Simulation summary

Calculations on PdPtNi3 [Pm] with DFT (r2SCAN) yield a net magnetization of 0.63 μB per atom.
With PBEsol+SOC, we obtain for TbB12 [Fm-3m] a net magnetization of 0.43 μB per atom.
Calculations on PdMnP [P4/nmm] with DFT (PBEsol) yield a net magnetization of 0.61 μB per atom.
With DFT (r2SCAN), we obtain for CrPdO4 [I4_1md] a net magnetization of 0.33 μB per atom.